Q: What does HSE give for the Mn-Pt-Co-Ni compound MnPt4CoNi3 in Imm2, No. 44?
A: The calculated energy band gap is 0.00 eV.

Q: What does HSE give for ordered Sn0.5Ge0.25Si0.25(001) surface in P21/m, No. 11 (20.9-Å-thick slab passivated with hydrogen)?
A: The calculated energy band gap is 0.87 eV.

Task: estimate the HSE result for a (11-20) slab of Ca-Ni-Cu compound Ca2NiCu in R3m, No. 160 (4.0-Å-thick slab).
Answer: calculated energy band gap 0.00 eV

Q: What does HSE give for MgMnBi2S4Br2 in C2/m (remark: not the ground state)?
A: The calculated energy band gap is 2.38 eV.

Q: What does HISS give for the (100) surface of AuAg2Sn in I-4m2 (6.5 Å film)?
A: The calculated energy band gap is 0.00 eV.

Task: estimate the DFT-LDA result for zirconium copper arsenide (Zr6CuAs2) in P-62m, No. 189.
Answer: calculated energy band gap 0.00 eV

Task: estimate the r2SCAN+D3(BJ)-ATM+SOC result for tantalum vanadium boride (TaVB4) in P6/mmm, No. 191.
Answer: calculated energy band gap 0.00 eV

Task: estimate the HSE result for a (100) slab of Y-Ru-Sn compound YRuSn3 in I4mm, No. 107 (9.3-Å-thick slab).
Answer: calculated energy band gap 0.00 eV